Calculated properties

Calculations on an In atom (neighbours O at 2.08, 2.13, 2.14, 2.25, 2.27 and 2.36 Å; nearest metal Ga at 2.79 Å; 4.49 Å from the defect) at an O vacancy (charge +1; the missing O was bonded to 2 In and 2 Zn; nearest metals In at 1.9 Å, In at 2.2 Å, Zn at 2.4 Å, Zn at 3.1 Å and Zn at 3.6 Å) in amorphous InGaZnO4 of low density (5.53 g/cm³) with r2SCAN (remark: a learned potential made the glass; this form is never the stable one in HSE06) yield a net s spin on the atom (in its PAW sphere) of 0.003 electrons, a net p spin on the atom (in its PAW sphere) of 0.000 electrons and a net d spin on the atom (in its PAW sphere) of 0.001 electrons.